The reaction Al(hfac)2* + F* + Hhfac(g) → Al(hfac)3* + HF(g) at a top Al atom (originally bonded to 6 F) on α-AlF₃(011̄2), six-coordinated site (1.92 nm² cell) was studied in HSE06-D3(BJ)//r2SCAN+rVV10 (remark: not checked against measurements; a state may be metastable), where its reaction energy of the ligand's uptake equals 1.43 eV.
The reaction Hf(acac)3* + Hacac(g) → Hf(acac)4* + H* (on O) at a top Hf atom (originally bonded to 6 O) on unmodified (1̄11) face of monoclinic-phase HfO₂ (1.31 nm² cell) was studied in rev-vdW-DF2//r2SCAN+rVV10 (remark: not checked against measurements; a state may be metastable; crowded by its periodic images), where its reaction energy of the ligand's uptake equals -0.89 eV.